Q: What does r2SCAN+rVV10 give for Rb2PdSe16 (P-4b2)?
A: The hole mass (in the ab plane) is 0.76 m_e and the hole mass (along c) is 2.5 m_e.

Task: estimate the r2SCAN result for rhombohedral Li8 Pu1 S6 (R-3).
Answer: hole mass (in the ab plane) 2.0 m_e and hole mass (along c) 2.5 m_e

Q: What does r2SCAN+U give for tetragonal Ac1 Mo1 O4 (I41/a)?
A: The hole mass (in the ab plane) is 13 m_e and the hole mass (along c) is 6.1 m_e.

Task: estimate the r2SCAN+U result for rhombohedral Ca3 Cd3 Co1 O8 (R-3m).
Answer: hole mass (in the ab plane) 1.3 m_e and hole mass (along c) 1.7 m_e

Task: estimate the r2SCAN+rVV10 result for orthorhombic Cs1 Na1 P2 Pt1 (Cmcm).
Answer: hole mass (along c) 0.14 m_e, hole mass (along b) 3.4 m_e and hole mass (along a) 6.5 m_e

Task: estimate the r2SCAN+rVV10 result for orthorhombic Li1 Rb2 Te2 Tl1 (Ibam).
Answer: hole mass (along c) 0.84 m_e, hole mass (along a) 0.94 m_e and hole mass (along b) 28 m_e

Task: estimate the r2SCAN result for AuAlS2 (C2/c).
Answer: hole mass (at 8° from c) 0.27 m_e, hole mass (along b) 0.95 m_e and hole mass (at 8° from the normal to the bc plane) 1.2 m_e

Task: estimate the r2SCAN+rVV10 result for monoclinic Na2 Pu1 Sc1 Te4 (P2/m).
Answer: hole mass (along a) 0.23 m_e, hole mass (along b) 0.78 m_e and hole mass (normal to the ab plane) 3.0 m_e